{"formula": "Mg2NiGe2", "sg": "C2/m, monoclinic", "xc": "DFT-r2SCAN", "modulus of elasticity in shear [GPa]": 35.4, "E [GPa]": 93.3, "Poisson's ratio": 0.32, "density ρ [g/cm^3]": 5.00, "incompressibility K [GPa]": 85.1, "Ranganathan–Ostoja-Starzewski anisotropy index": 1.5}